DFT results

| compound | symmetry | system | functional | remark | formation energy E_f [eV] |
|---|---|---|---|---|---|
| Al3PAs2 | P3m1 | neutral antisite phosphorus on the aluminum sublattice (next to 3 As and 1 P), biaxially strained by +1.2% in the (0001) plane ({111} in cubic notation), cell of 24 atoms, elemental reference states | PET-OMat-S (machine-learned potential) | - | 2.5 |
| Sn2S2SeTe | P3m1 | neutral Te vacancy, 24-atom cell, from the pure elements | PBE+D3 | - | 0.4 |
| GeSiC2 | P3m1 | neutral interstitial hydrogen, 36-atom supercell, elemental reference states | DFT (PBEsol) | - | 3.0 |
| Sc2O2S | P63/mmc | neutral Sc vacancy, 30-atom cell, from the pure elements | DFT (r2SCAN) | - | 11.8 |
| GeC7 | P-43m | neutral missing carbon atom (next to 3 C and 1 Ge), supercell size: 64 atoms, chemical potential limit: Ge-rich | DFT (PBE) | doubtful | 0.1 |
| Ti6Ir7Al16 | Fm-3m | neutral Ti-on-Ir antisite (site 2 of 2), 29-atom cell, from the pure elements | DFT (LDA) | doubtful: it includes the strain energy of another functional's geometry | 3.4 |
| 2H delafossite silver cobaltite | - | neutral missing cobalt atom, 32-atom supercell, elemental reference states | vdW-DF-cx | doubtful: it includes the strain energy of another functional's geometry | 4.0 |
| cubic SrTiO3 | Pm-3m | neutral Ti-on-Sr antisite, 40-atom cell, from the pure elements | DFT (PBEsol) | - | 5.0 |